## TaCr<sub>8</sub> (space group I4/mmm, no. 139), +1.12% shear strain between [100] and [001]
v2-sregTM results
electronic density of states near the Fermi level (within about 0.2 eV): 0.593 states/eV per atom

## CuPS3 (space group C2/m), C2/m order with 43% unlike pairs
WC results
electronic density of states near the Fermi level (within about 0.4 eV): 0.357 states/eV per atom